Simulation summary

Within HSE, a cubic ScN(110) slab (16.0 Å film) is found to have an ionization energy of 3.8 eV.
Within GGA-PBEsol, an Ag3Br2I(110) slab in I4/mmm (5.8 Å film) is found to have an ionization energy of 5.5 eV.